DFT results

Fe1 Pd2 (I4/mmm, no. 139) / r2SCAN / states at the Fermi level per eV per atom of its element (Fe 3d) 0.63 / states at the Fermi level per eV per atom of its element (Pd 4d) 0.24
TcBe22 (Fd-3m) / r2SCAN / states at the Fermi level per eV per atom of its element (Tc 4d) 0.50